Simulation summary

## clean Si0.5Ge0.5(100)-p(2×2) with buckled dimers, Cl atom (bonded to Si, and to Si of the surface) of intact adsorbed SiMe3Cl, surface concentration Γ = 0.82 nm⁻²
HSE06 ΔSCF on r²SCAN+rVV10 geometries results
remark: not checked against measurements; one random arrangement of the alloy; at best metastable, as a reacted form is lower
Cl 2p3/2 binding energy shift relative to Cl bonded to Si in gas-phase trimethylchlorosilane: -0.12 eV

## pristine Rh(111), Cl atom (bonded to P, and to Rh of the surface) of intact adsorbed PCl3, surface concentration Γ = 1.01 nm⁻²
r²SCAN ΔSCF on r²SCAN+rVV10 geometries results
remark: not checked against measurements; at best metastable, as a reacted form is lower
Cl 2p3/2 binding energy shift relative to Cl bonded to P in gas-phase PCl3 (work function of the adsorbate-free surface added): -2.11 eV
Cl 2p3/2 BE shift, initial-state part (adsorbate-free surface WF added, reference: Cl bonded to P in gas-phase PCl3): 0.91 eV
Cl 2p3/2 BE shift due to final-state effects, referenced to Cl bound to P in PCl3 vapor (WF of the adsorbate-free surface added to the BE): -3.02 eV

## hydroxylated monoclinic ZrO2 (-111) facet with 4.5 μ-OH groups per nm², Cl atom (bonded to Ta, and to Zr of the surface) of intact adsorbed TaCl5, surface concentration Γ = 0.75 nm⁻²
PBEsol ΔSCF on r²SCAN+rVV10 geometries results
remark: not checked against measurements; a bond of the surface opens
Cl 2p3/2 BE shift from the 5-atom average of Cl bonded to Ta in gas-phase TaCl5: -2.53 eV